First-principles data

According to transition-state theory on rev-vdW-DF2//r²SCAN+rVV10, the reaction Ru(PhEt)(Et-chd) → Ru(PhEt)* + Et-chd (Ru(PhEt)(Et-chd) = (1-ethyl-1,4-cyclohexadiene)(ethylbenzene)ruthenium) at a full inhibitor layer of acetic acid (bound by AcOH + NH2* → C2H3O2* + NH3; 4.3 per nm²), less one molecule per cell, on amorphous Si3N4 with 4.3 NH2 and 4.3 NH per nm² (1.16 nm² cell, gas at 10 Pa) (remark: not checked against measurements; from a constrained structure, not a true saddle; its edge-sharing tetrahedra may be unusually reactive; one patch of a glass that a learned potential made; the slab has a lower form; with estimated vibrations) has a lg of the reactive collision probability at the surface at 250 °C of -18.6.
According to transition-state theory on optB88-vdW//r²SCAN+rVV10, the reaction C5H13O2Si* + H2 → C5H14O2Si + H* at a full inhibitor layer of trimethoxy(propyl)silane (bound by Si(nPr)(OMe)3 → SiC5H13O2* + CH3O*; 1.7 per nm²) on clean TiN(100) (at a gas pressure of 10 Pa, in a 1.78 nm² simulation cell) (remark: r2SCAN+rVV10 missed its lab check on layers' densities and losses; a higher saddle may lie on the way) has a lg of the reactive collision probability at the surface at 250 °C of -16.5.
At the transition-state theory with Eckart tunneling on ωB97M-V//ωB97X-D3(BJ) level, the gas-phase oxidative addition Ir(C2H4)(acac) + NH3 → IrH(C2H4)(acac)(NH2) (acac: acetylacetonate) (remark: this method missed its lab check on rates; overstated, as the saddle lies below the reactants; may be far slower at low pressure; the pair may be trapped as a complex) shows a log10 of the per-collision reaction probability at 100 °C in the high-pressure limit of 0.0, a log10 of the per-collision reaction probability at 200 °C in the high-pressure limit of -0.1, a log10 of the per-collision reaction probability at 300 °C in the high-pressure limit of -0.4 and a log10 of the per-collision reaction probability at 400 °C in the high-pressure limit of -0.8.
At the transition-state theory with Eckart tunneling on ωB97M-V//ωB97X-D3(BJ) level, the gas-phase reaction Hf(CH3)2Cp2 + Si(OH)(CH3)(OSiH3)2 → Hf(OSi(CH3)(OSiH3)2)(CH3)Cp2 + CH4 (second reactant: a molecular model of a silanol beside a methyl; surface modeled: a low-k organosilicate) (remark: not checked against measurements; overstated, as the saddle lies below the reactants) shows a log10 of the per-collision reaction probability at 100 °C in the high-pressure limit of -9.4, a log10 of the per-collision reaction probability at 200 °C in the high-pressure limit of -9.3, a log10 of the per-collision reaction probability at 300 °C in the high-pressure limit of -9.2 and a log10 of the per-collision reaction probability at 400 °C in the high-pressure limit of -9.2.
At the transition-state theory with Eckart tunneling on ωB97M-V//ωB97X-D3(BJ) level, the gas-phase ligand exchange RuCl4 + BH3 → RuHCl3 + BH2Cl (remark: not checked against measurements; in ωB97M-V at 300 °C it's limited by collisions, so only an upper bound; a ground state's spin is unsure; overstated, as the saddle lies below the reactants) shows a log10 of the per-collision reaction probability at 100 °C in the high-pressure limit of 0.0, a log10 of the per-collision reaction probability at 200 °C in the high-pressure limit of 0.0, a log10 of the per-collision reaction probability at 300 °C in the high-pressure limit of 0.0 and a log10 of the per-collision reaction probability at 400 °C in the high-pressure limit of 0.0.
According to transition-state theory on r²SCAN+rVV10, the reaction MoO2Br2 → MoO2Br* + Br* on clean ruthenium (0001) surface (at a gas pressure of 10 Pa, in a 1.01 nm² simulation cell) (remark: this method missed its lab check on sticking probabilities; an upper limit; no saddle was found) has a lg of the reactive collision probability at the surface at 250 °C of 0.0.
According to transition-state theory with Eckart tunneling on ωB97M-V//ωB97X-D3(BJ), the gas-phase reaction MoCl5 + Si(OH)(OSiH3)3 → Mo(OSi(OSiH3)3)Cl4 + HCl (second reactant: a molecular model of a lone silanol; surface modeled: silica) (remark: not checked against measurements) has a log10 of the per-collision reaction probability at 100 °C in the high-pressure limit of -7.5, a log10 of the per-collision reaction probability at 200 °C in the high-pressure limit of -7.6, a log10 of the per-collision reaction probability at 300 °C in the high-pressure limit of -7.5 and a log10 of the per-collision reaction probability at 400 °C in the high-pressure limit of -7.5.
According to transition-state theory on optB88-vdW//r²SCAN+rVV10, the reaction [C4H9S]* + MoO2Cl2 → Cl* + [C4H9S]MoO2Cl at a full inhibitor layer of butanethiol (bound by BuSH + OH* → C4H9S* + H2O; 2.7 per nm²), less one molecule per cell, on a-TiO2 with an OH site density of 4.1 sites/nm² (at a gas pressure of 10 Pa, in a 1.46 nm² simulation cell) (remark: not checked against measurements; no saddle was found; one patch of a glass that a learned potential made; the products lie above the transition state; with estimated vibrations) has a lg of the reactive collision probability at the surface at 400 °C of 0.0.